Calculated properties

Within r2SCAN, the (V_O + Hf_In) complex in InGaZnO4 (IGZO) [P2/m, monoclinic] (ordered cation arrangement, In site coordinated by 6 O (mean bond 2.19 Å), O site coordinated by 1 Ga + 3 In (mean bond 2.15 Å), magnetization 0 μB in the +3 charge state and 1 μB in the +2 charge state) (remark: one charge is never the lowest (negative U); the pair isn't bound at some charges) is found to have a generalized coordinate change ΔQ, charge states +3/+2 of 3.92 amu^½ Å and a largest single-atom relaxation between charge states +3 and +2 of 0.19 Å. The (V_O + P_Si) complex in quartz (silicon dioxide) [P3221, trigonal] (charge -1, atom: O with 1 Si at 1.63 Å and 1 P at 1.67 Å, 1.5 Å from the defect) was studied in HSE06 ΔSCF on r2SCAN geometries (remark: such values missed their lab check), where its O 1s core-level shift relative to the perfect crystal equals -1.29 eV.